Si2Cl6 adsorbed on a full inhibitor layer of (dimethylamino)trimethylsilane (bound by SiMe3(NMe2) + H* → SiC3H9* + C2H7N; 0.7 per nm²) on methyl-terminated amorphous SiO2 with residual OH (2.8 Si-CH3 and 1.4 OH per nm²), a model of SiOCH (1.45 nm² supercell) was studied in transition-state theory on HSE06-D3(BJ)//r²SCAN+rVV10 (remark: not checked against measurements; one patch of a glass that a learned potential made; the slab may have a lower form; with estimated vibrations), where its base-10 logarithm of the rate constant for desorption of the intact molecule in s⁻¹ at 250 °C equals 11.7 and its base-10 logarithm of the rate constant for desorption of the intact molecule in s⁻¹ at 400 °C equals 12.9. Within transition-state theory on r²SCAN+rVV10, tetrakis(dimethylamido)molybdenum adsorbed on a full inhibitor layer of butanethiol (bound by BuSH → C4H9S* + ½ H2; 5.6 per nm²), less one molecule per cell, on clean TiN(100) (1.78 nm² supercell) (remark: not checked against measurements; its electronic state is in doubt; the reference layer relaxed to a lower form; with estimated vibrations) is found to have a base-10 logarithm of the rate constant for desorption of the intact molecule in s⁻¹ at 150 °C of 11.9. H2 adsorbed on a full inhibitor layer of (dimethylamino)trimethylsilane (bound by SiMe3(NMe2) + H* → SiC3H9* + C2H7N; 3.9 per nm²) on amorphous Ta2O5 film surface with an areal OH density of 4.7/nm² (1.27 nm² supercell) was studied in transition-state theory on rev-vdW-DF2//r²SCAN+rVV10 (remark: r2SCAN+rVV10 missed its lab check on layers' densities and losses; one patch of a glass that a learned potential made; the slab has a lower form), where its base-10 logarithm of the rate constant for desorption of the intact molecule in s⁻¹ at 150 °C equals 12.4, its base-10 logarithm of the rate constant for desorption of the intact molecule in s⁻¹ at 250 °C equals 12.4, its base-10 logarithm of the rate constant for desorption of the intact molecule in s⁻¹ at 350 °C equals 12.4 and its base-10 logarithm of the rate constant for desorption of the intact molecule in s⁻¹ at 450 °C equals 12.3. Within transition-state theory on optB88-vdW//r²SCAN+rVV10, HfCl4 adsorbed on a full inhibitor layer of 3-hexyne (bound by hexyne → C6H9* + ½ H2; 3.2 per nm²), less one molecule per cell, on bare Ru(0001) (1.57 nm² cell) (remark: not checked against measurements; it binds more strongly between the inhibitors; rates may be too high at low temperature; with estimated vibrations) is found to have a base-10 logarithm of the rate constant for desorption of the intact molecule in s⁻¹ at 150 °C of 11.5 and a base-10 logarithm of the rate constant for desorption of the intact molecule in s⁻¹ at 250 °C of 12.5. (cyclopentadienyl)tris(dimethylamido)hafnium adsorbed on a full inhibitor layer of 1-hexyne (bound by BuCCH → C6H9* + ½ H2; 6.1 per nm²), less one molecule per cell, on bare Cu(111) (1.48 nm² cell) was studied in transition-state theory on optB88-vdW//r²SCAN+rVV10 (remark: not checked against measurements; with estimated vibrations), where its base-10 logarithm of the rate constant for desorption of the intact molecule in s⁻¹ at 150 °C equals 9.2, its base-10 logarithm of the rate constant for desorption of the intact molecule in s⁻¹ at 250 °C equals 11.1 and its base-10 logarithm of the rate constant for desorption of the intact molecule in s⁻¹ at 350 °C equals 12.4. Tricarbonyl(trimethylenemethane)ruthenium adsorbed on a full inhibitor layer of acetylacetone (enol) (bound by Hacac + OH* → C5H7O2* + H2O; 3.6 per nm²) on amorphous Al2O3 film surface with an areal OH density of 7.2/nm² (1.11 nm² supercell) was studied in transition-state theory on optB88-vdW//r²SCAN+rVV10 (remark: not checked against measurements; one patch of a glass that a learned potential made; the slab has a lower form; with estimated vibrations), where its base-10 logarithm of the rate constant for desorption of the intact molecule in s⁻¹ at 150 °C equals 10.2, its base-10 logarithm of the rate constant for desorption of the intact molecule in s⁻¹ at 250 °C equals 11.7 and its base-10 logarithm of the rate constant for desorption of the intact molecule in s⁻¹ at 350 °C equals 12.6. Within transition-state theory on optB88-vdW//r²SCAN+rVV10, HfCl4 adsorbed on a full inhibitor layer of diethyl disulfide (bound by Et2S2 → 2 C2H5S*; 2.7 per nm²) on bare tungsten(110) (1.48 nm² supercell) (remark: not checked against measurements; with estimated vibrations) is found to have a base-10 logarithm of the rate constant for desorption of the intact molecule in s⁻¹ at 150 °C of 10.4, a base-10 logarithm of the rate constant for desorption of the intact molecule in s⁻¹ at 250 °C of 11.6 and a base-10 logarithm of the rate constant for desorption of the intact molecule in s⁻¹ at 350 °C of 12.4. Within transition-state theory on optB88-vdW//r²SCAN+rVV10, (diisopropylamino)silane adsorbed on a full inhibitor layer of butanethiol (bound by BuSH → C4H9S* + ½ H2; 5.9 per nm²), less one molecule per cell, on bare molybdenum(110) (1.54 nm² supercell) (remark: not checked against measurements; with estimated vibrations) is found to have a base-10 logarithm of the rate constant for desorption of the intact molecule in s⁻¹ at 150 °C of 11.2 and a base-10 logarithm of the rate constant for desorption of the intact molecule in s⁻¹ at 250 °C of 12.4. AsH3 adsorbed on H-terminated Si(100)-(2×1), one H per surface dimer atom (1.18 nm² supercell) was studied in transition-state theory on HSE06-D3(BJ)//r²SCAN+rVV10 (remark: not checked against measurements), where its base-10 logarithm of the rate constant for desorption of the intact molecule in s⁻¹ at 150 °C equals 11.9, its base-10 logarithm of the rate constant for desorption of the intact molecule in s⁻¹ at 250 °C equals 12.4, its base-10 logarithm of the rate constant for desorption of the intact molecule in s⁻¹ at 350 °C equals 12.7 and its base-10 logarithm of the rate constant for desorption of the intact molecule in s⁻¹ at 450 °C equals 12.9. Within transition-state theory on r²SCAN+rVV10, tetrakis(dimethylamido)hafnium adsorbed on a full inhibitor layer of hexafluoroacetylacetone (enol) (bound by Hhfac + OH* → C5HO2F6* + H2O; 2.5 per nm²) on amorphous HfO2 film surface with an areal OH density of 6.7/nm² (1.19 nm² supercell) (remark: not checked against measurements; one patch of a glass that a learned potential made; with estimated vibrations) is found to have a base-10 logarithm of the rate constant for desorption of the intact molecule in s⁻¹ at 150 °C of 12.3. MoCl5 adsorbed on a full inhibitor layer of (dimethylamino)trimethylsilane (bound by SiMe3(NMe2) + H* → SiC3H9* + C2H7N; 2.5 per nm²) on amorphous Si2N2O surface model with NH2, OH and NH groups at respective areal densities of 1.7, 3.4 and 3.4 nm⁻² (1.18 nm² supercell) was studied in transition-state theory on r²SCAN+rVV10 (remark: not checked against measurements; one patch of a glass that a learned potential made; the slab has a lower form; with estimated vibrations), where its base-10 logarithm of the rate constant for desorption of the intact molecule in s⁻¹ at 250 °C equals 12.3. Tricarbonyl(trimethylenemethane)ruthenium adsorbed on a full inhibitor layer of butyltrihydroxysilane (bound by Si(nBu)(OH)3 + NH2* → SiC4H11O3* + NH3; 3.4 per nm²) on amorphous Si3N4 with 4.3 NH2 and 4.3 NH per nm² (1.16 nm² cell) was studied in transition-state theory on HSE06-D3(BJ)//r²SCAN+rVV10 (remark: not checked against measurements; one patch of a glass that a learned potential made; the slab has a lower form; with estimated vibrations), where its base-10 logarithm of the rate constant for desorption of the intact molecule in s⁻¹ at 150 °C equals 12.5. Within transition-state theory on HSE06-D3(BJ)//r²SCAN+rVV10, tricarbonyl(trimethylenemethane)ruthenium adsorbed on OH-terminated 4H-SiC(0001) (one OH per surface Si atom) (0.98 nm² supercell) (remark: not checked against measurements; on the hexagonally stacked one of this polytype's two terraces) is found to have a base-10 logarithm of the rate constant for desorption of the intact molecule in s⁻¹ at 150 °C of 12.3.